{"formula": "4H-SiC(112̄0)/SiO₂ interface structure", "case": "C atom (bonded to 2 C at 1.64 to 1.65 Å and 1 Si at 1.82 Å; 0.7 Å from the defect's centre; 1.2 Å into the 4H-SiC from the interface) at a Si vacancy (charge -2; 0.7 Å into the 4H-SiC from the interface) in a stack", "xc": "PBEsol ΔSCF on HSE06 geometries", "remark": "atoms' shifts narrowly missed their lab check; one small model of the interface; atoms move off their sites; not converged with the cell's size", "C 1s XPS peak shift toward higher binding energy relative to the mean line inside defect-free 4H-SiC [eV]": 0.70, "C 1s initial-state shift with respect to the average binding energy in the interior of the 4H-SiC without the defect [eV]": 0.90, "C 1s CLS, final-state part (ref. mean line inside defect-free 4H-SiC) [eV]": -0.20}
{"formula": "H-covered InN(0001)", "case": "reaction H2O(g) + H* → OH* + H2(g) (exchange with a surface group; the molecule's H atom bonds to the surface group's H atom, and the rest of the molecule stays on the surface) at a surface In atom, H on three top atoms in four, 1.30 nm² cell", "xc": "r2SCAN+rVV10", "Bader charge of the reacting In atom at the transition state [e]": 1.53, "Bader charge of the reacting O atom at the transition state [e]": -1.22}
{"formula": "amorphous Ga-Zn mixed oxide with a molar Ga-to-Zn ratio of 5:1", "case": "Ga atom (bonded to 4 O; 3.32 Å from the defect) at an O vacancy holding one H (charge +1; as H on metal; the missing O was bonded to 3 Ga; nearest metals Ga at 1.7 Å, Ga at 1.8 Å, Ga at 2.6 Å, Ga at 3.3 Å and Ga at 3.4 Å)", "xc": "r2SCAN meta-GGA", "remark": "not checked against measurements; a learned potential made the glass; includes a lasting rearrangement of the glass; without the cell's charged background, about 0.2 eV higher per unit of positive charge; with the core hole its sign may differ", "Ga 1s binding energy shift in the initial-state approximation, relative to the Ga mean in the pristine film [eV]": 0.19, "initial-state Ga 1s core-level binding energy shift relative to the same atom in the defect-free structure [eV]": 0.01}
{"formula": "single Re atom on freestanding graphene with an alternating N/O-substituted divacancy of 4 rim atoms", "xc": "r2SCAN+rVV10", "remark": "this method missed its lab check; a lower state that displaces an atom of the sheet isn't counted", "−ΔE_ads at the most stable site, relative to the free atom [eV]": 4.35, "ΔE at the most stable site vs. bulk Re [eV]": 3.61, "relative energy of the deepest site (zero: adatom on pristine sheet) [eV]": -4.19}
{"formula": "acac_ad + CH₃CH₂OH_ad → Hacac_ad + CH₃CH₂O_ad on the (111) surface of Cu", "case": "Hacac: acetylacetone (enol), acac: acetylacetonate", "xc": "harmonic transition-state theory on RPBE//rev-vdW-DF2", "remark": "a lower minimum lies just before the saddle", "log₁₀(k1/s⁻¹), forward step, per site with θ = 1 for each adsorbed reactant, T = 200 °C": 10.7, "log₁₀(k1/s⁻¹), forward step, per site with θ = 1 for each adsorbed reactant, T = 300 °C": 10.8, "log₁₀(k1/s⁻¹), forward step, per site with θ = 1 for each adsorbed reactant, T = 400 °C": 10.9}
{"formula": "HfO2", "sg": "Pca21", "case": "F on O's site next to Y on Hf's site, charge +1, spin 1/2, on the O site with 3 Hf at a mean 2.10 Å, about C1 symmetry, nucleus: Y with 6 O at 2.19 to 2.36 Å and 1 F at 2.20 Å, part of the defect, 2.36 Å from the atom with the most spin", "xc": "DD-PBE0 on HSE06 geometries", "remark": "the electron may be partly the host's own", "∫(ρ↑ − ρ↓) dV over the atom's Voronoi cell [electrons]": -0.002}
{"formula": "an O vacancy with added 2 H near the interface of SiO2 on Si0.75Ge0.25(110) strained to Si", "case": "0.3 Å into the amorphous SiO2 from interface 1", "xc": "r2SCAN meta-GGA", "remark": "one site in one model; not checked against measurements", "−ΔE for the capture of 2 free H atoms, with q = 0 before and after capture [eV]": 5.28, "energy released on binding 2 free H atoms, EF = E_VBM of Si₀.₇₅Ge₀.₂₅ [eV]": 5.28, "E_bind (positive = bound) referenced to 2 H atoms in vacuum, EF = (E_VBM + E_CBM)/2 of Si₀.₇₅Ge₀.₂₅ [eV]": 5.28, "Eb relative to 2 isolated H atoms (Eb > 0 if bound), EF at the conduction band minimum of Si₀.₇₅Ge₀.₂₅ [eV]": 5.28}
{"formula": "SiH₃N(CH₃)₂(ads) → SiH₂N(CH₃)₂(ads) + H(ads) on TiSi₂(111) (C54 phase, Si termination, Br precoverage 8.8 nm⁻²)", "case": "slab area 1.36 × 10⁻¹⁴ cm² per cell", "xc": "rev-vdW-DF2", "remark": "this method missed its lab check on clean surfaces' barriers; the layer has a lower arrangement that the search missed; the surface itself rearranges; the search may have missed a lower arrangement of the layer; may include a further rebuilding of the surface; the layer is metastable", "transition-state energy relative to the gas-phase reactant [eV]": 0.92}
{"formula": "an extra Ge atom in amorphous Ta2O5", "case": "charge +4, mean over cells", "xc": "HSE06 on r2SCAN geometries", "remark": "not checked against measurements; a learned potential made the glass; a lower path may be missing", "barrier for 10 Å migration out of its deepest site [eV]": 2.88}
{"formula": "NH₃* + O* → NH₂* + OH* on Al-terminated Ni₂Al₃(101̄1)", "xc": "optB88-vdW//rev-vdW-DF2", "remark": "not checked against measurements", "surface reaction energy ΔE, each adsorbate in its own cell [eV]": -0.17}
{"formula": "β-Si₃N₄", "case": "K(Si) center, charge state -3, off-site K (interstitial–vacancy-like), free-carrier scattering neglected, defect concentration 1×10²⁰ cm⁻³", "xc": "PBEsol (partly with r2SCAN force constants) + T-matrix and Boltzmann transport", "remark": "the same calculation in r2SCAN missed its lab check on dopants that give free carriers; the defect's scattering is probably a little low; this method makes the pure crystal's conductivity far too high; rough, as a distortion around the defect is nearly unstable", "mode-averaged phonon-defect scattering rate at 2 THz with only the interatomic force constants (IFCs) perturbed [ns⁻¹]": 2.0, "mode-averaged phonon-defect scattering rate at 3 THz with only the interatomic force constants (IFCs) perturbed [ns⁻¹]": 76, "mode-averaged phonon-defect scattering rate at 4 THz with only the interatomic force constants (IFCs) perturbed [ns⁻¹]": 33, "mode-averaged phonon-defect scattering rate at 6 THz with only the interatomic force constants (IFCs) perturbed [ns⁻¹]": 200, "mode-averaged phonon-defect scattering rate at 8 THz with only the interatomic force constants (IFCs) perturbed [ns⁻¹]": 250, "mode-averaged phonon-defect scattering rate at 12 THz with only the interatomic force constants (IFCs) perturbed [ns⁻¹]": 210}
{"formula": "enol-form hfacH on a clean GaN(101̄0) surface", "case": "coverage 1.01 per nm², reacted: split into C5HO2F6 (on Ga and N) and H (on N), 1 O-H bond opened", "xc": "ωB97M-V//r2SCAN+rVV10", "remark": "not checked against measurements; other products may be lower", "energy of reactive adsorption from the gas phase, negative for exothermic adsorption [eV]": -4.50}
{"formula": "AuAl₂", "sg": "No. 225", "case": "Bi solute, chemical potentials bounded by the elemental phases or spontaneous vacancy formation, competing compounds not considered", "xc": "r2SCAN meta-GGA", "remark": "this method missed its lab check; this route is in doubt", "activation energy for Al-vacancy-mediated diffusion at equilibrium under Au-rich conditions, referenced to the most stable site [eV]": 1.70, "equilibrium activation energy Q for diffusion via Al vacancies in the Al-rich limit, measured from its lowest-energy site [eV]": 3.22}
{"formula": "additional Cl atom in a-Ta₄N₅", "case": "in one cell, at the highest saddle of the easiest endless path, with nearby atoms Ta 2.36, N 2.38, N 2.43, N 2.52, N 2.52, Ta 2.58, Ta 2.63, Ta 2.99 Å away, without zero-point energy", "xc": "PBEsol on rescaled r2SCAN geometries", "remark": "not checked against measurements; a most stable site has a host atom moved to another place, and a lower one may have been missed; for H in metallic glasses such barriers are mostly above the measured ones; a learned potential made the glass", "Ea for diffusion [eV]": 4.20}
{"formula": "amorphous In-Ga-Zn oxide (In:Ga:Zn = 2:3:1)", "case": "O atom (of a hydroxyl; neighbours Ga at 1.91 Å (which has 4 O), In at 2.25 Å (5 O), Zn at 2.45 Å (5 O); H at 0.982 Å; 0.98 Å from the defect) at interstitial H (charge +1; as a hydroxyl; nearest metals Ga at 2.5 Å, In at 2.7 Å, In at 2.9 Å, Zn at 3.1 Å and Ga at 3.1 Å), 1 eV broadening, energy scale calibrated to ZnO's measured peak", "xc": "LAK with a full core hole on r2SCAN geometries", "remark": "not checked against measurements; a learned potential made the glass", "O K-edge XAS cross section at the maximum of the sole peak [Mb]": 1.49}
{"formula": "4H-SiC", "case": "Ge(Si)-P(Si) associate, 4H, q = +1, Cs symmetry", "xc": "RPBE at r2SCAN's lattice", "interatomic distance d_P–C from the defect P, averaged over 4 adjacent C atoms [Å]": 1.819}
{"formula": "aqueous cleavage of the Si-O bond of Si(OSi(OH)3)2F-OSi(OH)3 (a cluster model of SiO2) by OH⁻", "case": "3 additional explicit water molecules, 1 M etchant, associative mechanism", "xc": "LC-ωPBE-D3(BJ)/SMD//B3LYP-D4", "remark": "this method missed its lab check; rough, as its top isn't a saddle", "log10(k_Eyring/s⁻¹) per bond at 25 °C with 1 mol/L etchant": 2.8}
{"formula": "α-quartz SiO₂", "sg": "No. 154", "case": "Hf(Si)-Zr(Si) associate, q = -1, S = 1/2, approximately C1 symmetry", "xc": "PBEsol on HSE06 geometries", "remark": "a lower, rearranged state exists", "net spin magnetization summed over all Hf sites [electrons]": 0.21, "net spin magnetization summed over all O sites [electrons]": 0.35, "net spin magnetization summed over all Si sites [electrons]": 0.02, "net spin magnetization summed over all Zr sites [electrons]": 0.41}
{"formula": "P substituting for Ru at the coincidence interface of RuAl(110) with Ti-terminated TiN(111)", "case": "one solute atom per 1.64 nm², matched at 13:21 surface cells, rotated by 11.3°, TiN strained by 1.7% and -1.2%", "xc": "r2SCAN meta-GGA", "remark": "not checked against measurements; an idealized interface, with no sites tried inside the TiN; a lower, rearranged form isn't counted", "min E_seg vs. substitutional solute in bulk RuAl (E_seg < 0: segregation favored) [eV]": -0.64}
{"formula": "WSSe (S-W-Se upward) sliding atop WSSe (Se-W-S upward) from AbA BcB to AbA CaC stacking", "case": "out-of-plane pressure of 8 GPa, stacking labeled bottom to top, anions in uppercase", "xc": "rev-vdW-DF2", "remark": "not checked against measurements", "in-plane lattice constant held at the single-layer value [Å]": 3.234, "electrostatic potential step change (top − bottom, in vacuum) [mV]": 325.5, "switchable P_2D (half the absolute change in vertical dipole per area) [pC/m]": 1.441, "monolayer (1L) 2D stiffness C11 [N/m]": 137.3, "monolayer (1L) 2D stiffness C12 [N/m]": 26.4}
{"formula": "amorphous 1:4:1 indium-gallium-zinc oxide", "case": "Ga atom (with a share of the trapped electrons; neighbours O at 1.84, 1.92 and 2.01 Å; nearest metal In at 2.61 Å; 2.63 Å from the defect) at interstitial H (charge -1; as a hydroxyl; nearest metals Ga at 2.5 Å, Ga at 2.6 Å, In at 2.8 Å, Ga at 2.8 Å and Ga at 3.6 Å)", "xc": "r2SCAN meta-GGA", "remark": "not checked against measurements; a learned potential made the glass; metals trap two of the electrons, and in HSE06 such forms are almost never as stable as charge +1; without the cell's charged background, about 0.2 eV higher per unit of positive charge; with the core hole its sign may differ", "Ga 1s binding energy shift in the initial-state approximation, relative to the Ga mean in the pristine film [eV]": -0.07, "initial-state Ga 1s core-level binding energy shift relative to the same atom in the defect-free structure [eV]": -0.04}
{"formula": "amorphous Ga-Zn mixed oxide with a molar Ga-to-Zn ratio of 1:5", "case": "O atom (neighbours Zn at 1.88 Å (which has 4 O), Zn at 1.97 Å (4 O), Zn at 2.01 Å (4 O), Zn at 2.06 Å (4 O)), non-defective cell, melt-quench realization 1, spectrum broadened by 1 eV, photon energies calibrated using the experimental ZnO peak", "xc": "r2SCAN with a full core hole", "remark": "not checked against measurements; a learned potential made the glass", "O K-edge absorption intensity at the top of peak 1 of 3 (as a cross section) [Mb]": 1.21, "O K-edge absorption cross section at the 2nd of 3 peaks [Mb]": 0.38, "O K-edge XANES intensity at the top of peak 3 of 3 (as a cross section) [Mb]": 0.43}
{"formula": "monoclinic Ga₂O₃", "case": "In(Ga)-Li(Ga) associate, charge -1, spin 1/2, on the Ga site with 4 O at a mean 1.84 Å and the Ga site with 6 O at a mean 2.00 Å, about C1 symmetry, nucleus: O with 3 Ga at 1.85 to 1.95 Å, 2.76 Å from the atom with the most spin", "xc": "HSE06 hybrid DFT", "Fermi contact hyperfine coupling a_iso of ¹⁷O [MHz]": -2.96, "anisotropic ¹⁷O hyperfine coupling constant b (A∥ = a + 2b) [MHz]": -3.67, "oxygen-17 quadrupole coupling constant (QCC) [MHz]": 7.08, "η_EFG": 0.09, "∫(ρ↑ − ρ↓) dV over the atom's Voronoi cell [electrons]": 0.018, "PAW-sphere s spin population of the atom [electrons]": 0.001}
{"formula": "vitreous Si₄O₅N₂", "case": "reaction Si-O + H2 → Si-H + H-O of one molecule with one Si-O bond, initial state with the molecule beside one typical 1.65 Å bond, which joins the target Si (neighbors: 2 O, 2 N) to the leaving O (neighbors: 2 Si, bond angle 139°)", "xc": "r2SCAN+rVV10", "remark": "a learned potential made the glass", "Si–O distance for the scissile bond (attacked to departing atom) [Å]": 1.65, "d(Si–H) between the attacked atom and the attacking atom from the molecule [Å]": 3.10, "H(attacking)–H(transferred) distance [Å]": 0.74, "O(leaving)–H(transferred) distance [Å]": 2.43}
{"formula": "substitutional Se at the N dangling-bond site (two Si neighbours) close to the Si₃N₄/GaN polar-face interfaces", "case": "5.4 Å from the Ga-face GaN (0001) interface (interface 1) into the amorphous Si₃N₄", "xc": "HSE06 hybrid DFT", "remark": "one site in one model; the defect moves or rebonds away from this site; this method missed its lab check", "defect transition level (+2/0) above EV of GaN [eV]": 1.58}
{"formula": "an extra Mg atom in amorphous SiOCN with 11% H", "case": "charge +1, Fermi level at mid-gap, mean over cells' lowest sites", "xc": "r2SCAN+rVV10 on r2SCAN geometries", "remark": "not checked against measurements; the glass is a bond-switching model; charge or spin leaves the guest in some cells; the glass settled further in some cells", "dissolution energy relative to bulk Mg [eV]": 0.08, "solution energy with a gas-phase Mg atom as reference [eV]": -1.74}
{"formula": "h-BN", "sg": "No. 194", "case": "O(N)-O(N) associate, at the measured lattice, charge -1, spin 1/2, about C1 symmetry, nucleus: N with 3 B at 1.40 to 1.45 Å, 2.39 Å from the atom with the most spin", "xc": "DD-PBE0 on HSE06 geometries", "remark": "the sign means little, as η is near 1", "¹⁴N NQCC [MHz]": -0.57}
{"formula": "gaseous Ni(OH)(iPr-amd)", "case": "name: (N,N'-diisopropylacetamidinato)(hydroxo)nickel", "xc": "binary-encounter-Bethe (BEB) theory on G0W0 levels//ωB97X-D3(BJ)", "remark": "not checked against measurements", "electron-impact ionisation rate coefficient for Maxwellian electrons at kT = 2 eV [m³/s]": 8.1e-16, "electron-impact ionisation rate coefficient for Maxwellian electrons at kT = 3 eV [m³/s]": 6e-15, "electron-impact ionisation rate coefficient for Maxwellian electrons at kT = 5 eV [m³/s]": 3.8e-14, "electron-impact ionisation rate coefficient for Maxwellian electrons at kT = 10 eV [m³/s]": 2e-13}
{"formula": "vitreous CaMgSi₂O₆", "case": "reaction Ca-O + HF → Ca-F + H-O of one molecule with one Ca-O bond, typical Ca–O bond of 2.36 Å, with 6 O around the attacked Ca and 1 Si, 1 Mg and 1 Ca on the leaving O, at angles of 104° and 129° to the bond", "xc": "r2SCAN on r2SCAN+rVV10 geometries", "remark": "not checked against measurements; a learned potential made the glass; other bonds change too; the search is unsure in glasses with a metal", "reactant complex energy with respect to the isolated molecule and the empty glass [eV]": -0.51}
{"formula": "amorphous Al2O3 on amorphous SiO2", "case": "Si atom (bonded to 4 O at 1.59 to 1.64 Å; bonded to the added O; 1.8 Å into the amorphous SiO2 from the interface) at interstitial O (charge 0; 0.4 Å into the amorphous SiO2 from the interface) in a stack", "xc": "HSE06 ΔSCF", "remark": "atoms' shifts narrowly missed their lab check; one small model of the interface; includes a wider rearrangement of the stack; atoms move off their sites; a lower structure may be missing; the frozen core made Si's shifts 12% too large in test molecules", "Si 2p CLS vs. mean BE inside defect-free a-SiO₂ [eV]": -0.42}
{"formula": "bare Al(111)", "case": "band of the rock of CH3 bonded to N (the highest in wavenumber of 3 such; one mode per cell) at the reacting site before the step SiMe3* → SiMe2* + Me* (earlier: SiMe3(NMe2) dissociates at its bond to NMe2), 1.1 nm² cell", "xc": "r2SCAN+rVV10", "proportion of the band due to the named motion [%]": 78}
{"formula": "an extra Ir atom in amorphous sp²-bonded BN", "case": "charge 0, mean over cells' lowest sites", "xc": "DD-PBE0 on r2SCAN geometries", "remark": "not checked against measurements; the glass is a bond-switching model; the guest binds to a flaw of the glass in some cells; the glass settled further in some cells", "solution energy with a gas-phase Ir atom as reference [eV]": -4.27}